Crystal; Symmetry; System; lab value; Functional; Remark; Result
TaAu₂ intermetallic; Immm, orthorhombic; -; -; PET-OMat-S (machine-learned potential); -; volume 17.5 Å3/atom
NiAg₂CuIn₂ intermetallic; P3m1, trigonal; -; -; OFR2; doubtful: it includes the strain energy of another functional's geometry; ΔH_f 0.03 eV atom⁻¹
La₃Pt₂AuIn₃ intermetallic; P-62m, hexagonal; -; -; SevenNet-l3i5 (machine-learned potential); -; "Hill-averaged shear modulus G_H 18.44 GPa; VRH-averaged elastic modulus E 51.44 GPa; C11 108.9 GPa; C12 70.76 GPa; C13 71.20 GPa; C33 90.92 GPa"
NbCo3NiAg; R3m; at 4 GPa; -; DFT (PBEsol); -; volume 12.0 Å3/atom
Cr1 In2 O8 Te1; Cmmm, orthorhombic; -; -; hybrid DFT (HSE06); -; calculated energy gap 1.99 eV
CoNi₃Ge₂ (cobalt nickel germanide); P3m1, trigonal; -; -; PET-OMat-S (machine-learned potential); -; volume 11.8 Å3/atom
ordered MgGa₀.₅Al₁.₅O₄; R3m, rhombohedral; ε_biax = -2.4% in the (10-10) plane; -; DFT (PBEsol); -; "elastic strain energy 13.69 meV/atom; avg. in-plane stress (+ = tension) -9.387 GPa"
Ba1 O8 P2 Se1; C2/m, monoclinic; ε_biax = -1.5% in the (001) plane; -; DFT (r2SCAN); -; "elastic strain energy 3.501 meV/atom; avg. in-plane stress (+ = tension) -2.366 GPa"
W₂Ru₅Al intermetallic; Amm2, orthorhombic; -; -; hybrid DFT (HSE06); -; volume 13.9 Å3/atom
I3 N3 W2; Pm, monoclinic; -; -; rev-vdW-DF2; doubtful; density of states within about 0.2 eV of the Fermi energy 0.392 states/eV per atom
NiCu6; C2/m; +1.5% uniaxial strain along [010]; -; r2SCAN+rVV10; -; "density of states within about 0.2 eV of the Fermi energy 0.406 states/eV per atom; elastic strain energy 1.074 meV/atom; σ_uniaxial (tensile > 0) 1.962 GPa"
Fe₈Al₃ intermetallic; R-3m, rhombohedral; without spin polarization; -; WC; doubtful: it includes the strain energy of another functional's geometry; ΔE relative to the FM-initialized calculation 379.1 meV per Fe atom
Ta₅Mn₄Fe intermetallic; P4/mmm, tetragonal; -; -; DFT (PBEsol); -; wavenumber of the lowest-lying optical phonon at the Brillouin zone centre (negative if imaginary) 52.50 1/cm
K1 La1 S1 Se1; R3m, rhombohedral; -; -; hybrid DFT (HSE06); -; calculated energy gap 3.19 eV
ZrMnGe; I4/mmm; -; -; DFT (PBEsol); -; ΔH_f -0.62 eV atom⁻¹
MgPd₅Al₄ intermetallic; P4/mmm, tetragonal; -; -; DFT (LDA); doubtful: it includes the strain energy of another functional's geometry; ΔH_f -0.88 eV atom⁻¹
Pd₄NiAgSn₂ intermetallic; P4/nmm, tetragonal; at the lattice parameters of Pd₄AgAuSn₂; -; TPSS; -; calculated energy gap 0.00 eV
thortveitite-type dizinc pyrophosphate; -; -; Zn2P2O7 (C2/c): formation enthalpy -600 kcal/mol (single crystal, 298.15 K); DFT (r2SCAN); -; ΔH_f -2.23 eV atom⁻¹
HfNb₃Co₈Ru₄ intermetallic; Pm-3m, cubic; -; -; DFT (r2SCAN); -; calculated energy gap 0.00 eV
Ca₂TiRh₃ intermetallic; R-3m, rhombohedral; ε_biax = +3.6% in the (11-20) plane; -; vdW-DF3-opt1; -; density of states within about 0.2 eV of the Fermi energy 0.895 states/eV per atom
LaNb₂Al₄ intermetallic; I4/mmm, tetragonal; -; -; MACE-MPA-0 (machine-learned potential); -; "Hill-averaged shear modulus G_H 58.17 GPa; VRH-averaged elastic modulus E 147.3 GPa; C11 165.0 GPa; C12 78.60 GPa; C13 64.05 GPa; C33 202.0 GPa"
Sc2FeIr; P4/mmm; -; -; MACE-MPA-0 (machine-learned potential); without LO-TO splitting; ω_max(Γ) 197 1/cm
CrZn intermetallic; Pm-3m, cubic; -; -; PBEsol+SOC; -; "density of states within about 0.4 eV of the Fermi energy 0.799 states/eV per atom; largest atomic spin magnetic moment 2.939 μB; maximum absolute site-resolved orbital moment m_orb 0.022 μB"
Pd₅TlSb (palladium thallium antimonide); P4/mmm, tetragonal; -; -; DFT (r2SCAN); -; ΔH_f -0.37 eV atom⁻¹